## bare Ru(0001), reaction Hf(NMe2)4 → C8H23HfN4* + H* (by C-H scission; Hf(NMe2)4 = tetrakis(dimethylamido)hafnium) at a full inhibitor layer of N,N-dimethylaniline (bound by PhNMe2 → C8H10N* + ½ H2; 1.9 per nm²), less one molecule per cell,, 1.57 nm² cell
r2SCAN+rVV10 results
Bader charge of the reacting Ru atom at the transition state: 0.07 e
Bader charge of the reacting C atom at the transition state: 0.23 e
Bader charge of the reacting H atom at the transition state: -0.04 e